{"formula": "PdNi2Sn", "sg": "P4/mmm, #123", "xc": "HSE06", "calculated VBM–CBM gap [eV]": 0.00}
{"formula": "Na2AgAsS4", "sg": "I-4, #82", "xc": "MACE-MPA-0 (machine-learned potential)", "lowest zone-center optical phonon frequency (negative if imaginary) [cm^-1]": 37.14}